Simulation summary

| crystal | symmetry | system | theory | remark | result |
|---|---|---|---|---|---|
| the aqueous cleavage of the B-N bond of B(OH)2-NHBH2 (a cluster model of boron nitride) by HF2⁻ | - | 3 further explicit waters, etchant at 1 mol/L, associative path | r2SCAN-D4/SMD//B3LYP-D4 | this method missed its lab check; in ωB97M-V/SMD it lies below a neighboring minimum, so is no barrier from that side | Gibbs energy ΔG of the B–N bond-breaking transition state TS3 at 25 °C referenced to infinitely separated reactants 50.4 kJ mol⁻¹ |
| electron-impact ion-pair formation from gas-phase AlOF₂ giving AlOF⁺ and F⁻ | - | - | CCSD(T)//ωB97X-D3(BJ) | not checked against measurements | reaction threshold energy from thermochemistry at 0 K 11.94 eV |
| H-covered diamond(001)-2×1 | - | reaction CH3(g) + H* → CH4(g) (abstraction by a radical) at a surface C atom, 1.01 nm² cell | transition-state theory on HSE06-D3(BJ)//r2SCAN+rVV10 | r2SCAN+rVV10 missed its lab check on barriers | log10 of the rate in s⁻¹ per unoccupied site for gas-phase reactant at 1 Torr crossing the barrier at 700 °C 2.1; log10 of the rate in s⁻¹ per unoccupied site for gas-phase reactant at 1 Torr crossing the barrier at 900 °C 2.4; log10 of the rate in s⁻¹ per unoccupied site for gas-phase reactant at 1 Torr crossing the barrier at 1100 °C 2.7 |
| Nd-doped polar orthorhombic HfO₂ (Pca2₁) with Nd on 6.25% of cation sites and charge-compensating vacancies on 1.56% of O sites | - | single-domain (111) epitaxial film at -2% in-plane biaxial strain, single Hf₃₀Nd₂O₆₃ SQS, 1 ∥ long axis, 3 ∥ polarization defined relative to the fluorite phase | DFT (r2SCAN) | not checked against measurements | elastic modulus C11 396 GPa; elastic modulus C22 405 GPa; elastic modulus C33 405 GPa; elastic modulus C23 140 GPa; elastic modulus C13 130 GPa; elastic modulus C12 162 GPa |
| boron segregated at the Rh(111)∥TiN(001) coincidence interface | - | A = 1.00 nm² per solute, coincidence lattice of 16:11 surface meshes, azimuthal rotation 4.3°, TiN strained by 2.4% and -0.8% | DFT (r2SCAN) | not checked against measurements; an idealized interface, with no sites tried inside the TiN; the host has moments that may be an artifact | interstitial-solute segregation energy to the Rh fracture surface from bulk rhodium (negative for favorable segregation) -0.35 eV |
| an extra Ru atom in amorphous HfO2 | - | charge 0, mean over cells | DFT (r2SCAN) | not checked against measurements; a learned potential made the glass; a lower path may be missing | migration barrier over 10 Å from the lowest-energy site 3.17 eV |
| an adatom of Sc on free-standing monolayer 2H-WS2 | - | - | rev-vdW-DF2 | - | stable charge state at midgap Fermi level 1 e |
| CoSi₂ | #225 | Si-site Li | DFT (r2SCAN) | - | QTAIM atomic charge q(Li) 0.83 e; Li magnetic moment 0.0 μB; relaxation volume 2.1 Å3; shortest Li-Co interatomic distance 2.34 angstrom; shortest Li-Si interatomic distance 2.67 angstrom |
| otherwise H-covered Si(001)-2×1, calculated in a cell of four dimers | - | reaction Cl* + H* → HCl(g) (recombinative desorption) at neighbouring atoms of two dimers in one row (Si-Cl and Si-H), 1.18 nm² surface cell | RPBE//r2SCAN+rVV10 | r2SCAN+rVV10 missed its lab check on barriers; a lower path may exist; the saddle may be that of another motion | activation energy 2.83 eV; reverse reaction barrier relative to the adsorbed product state -0.01 eV; max(Ej − Ei) over all states i and later states j of the reaction path, including the desorbed state 2.84 eV |
| wurtzite AlN with Zn on 25% of the cation sites and Sn on 25% of the cation sites | - | stress-free, one quasi-random Al24Zn12Sn12N48 cell, single domain | DFT-PBEsol | the same calculation in r2SCAN+rVV10 missed its lab check; the gap is narrow, which makes responses unsure | piezoelectric strain constant d33 6.3 pm/V; piezoelectric strain constant d31 -2.9 pm/V; piezoelectric strain constant d15 -5.3 pm/V; effective piezoelectric coefficient d33,f of a clamped film along c 4.44 pm/V |
| the aqueous cleavage of the Si-N bond of Si(NHSiH3)3-NH2 (a cluster model of silicon nitride) by water (helped by NH4⁺) | - | 3 further explicit waters, etchant at 1 mol/L, associative path | LC-ωPBE-D3(BJ)/SMD//B3LYP-D4 | this method missed its lab check; the change with temperature is unreliable; the vibrations don't confirm a saddle; ωB97M-V's Si-N barriers are far below those from measured etch rates | common logarithm of the transition-state theory (TST) rate per bond per second in 1 molar etchant at 80 °C 2.9 |
| AlH* → Al* + H* on RhAl(110) (Al/Rh termination) | - | - | rev-vdW-DF2 | - | Al-H bond length in the transition state (breaking bond) 2.19 angstrom; magnitude of the imaginary vibrational wavenumber at the saddle point, slab kept rigid 240 1/cm; net atomic Bader charges summed over the adsorbate in the transition state 0.81 e; zero-point energy contribution to the forward activation barrier -0.05 eV |
| bare Ru(0001) | - | O atom (in CO; bonded to C) of reacted CoCp(CO)2 (split into C6H5CoO (on Ru) and CO (on Ru)), coverage 0.99 per nm² | r2SCAN+rVV10 | other products may be lower | d_O-C 1.16 angstrom; height relative to the topmost heavy atom of the surface before adsorption 3.1 angstrom |
| bond cleavage in isolated Sc(SiH₃)Cl₂⁻ giving ScCl₂ + SiH₃⁻ | - | - | ωB97M-V//ωB97X-D3(BJ) | not checked against measurements; unsure, as CCSD(T) disagrees | ΔE_diss(0 K) 2.89 eV |
| neutral In–P bond hydrolysis in In(OH)₂(H₂O)–PH₂ (InP cluster model) in water | - | 1 further explicit water, in pure water, hydrolysis | LC-ωPBE-D3(BJ)/SMD//B3LYP-D4 | this method missed its lab check; in ωB97M-V/SMD it lies below a neighboring minimum, so is no barrier from that side; includes the metal's uptake of water; the metal may hold too few waters | Gibbs free energy of TS2 (In–P bond cleavage) relative to the separated reactants at 25 °C 45.3 kJ mol⁻¹ |
| substrate-free ultrathin film of anatase-type TiO₂ (parent space group I41/amd, (110) orientation, 18 cation layers) | - | uncovered surfaces | LDA on r2SCAN+rVV10 geometries | not checked against measurements; these methods wrongly put other TiO2 phases below rutile | total energy minus that of the bulk rutile (P42/mnm) phase 215.6 meV per cation; parent-crystal energy referenced to the bulk P42/mnm rutile phase -35.8 meV per cation |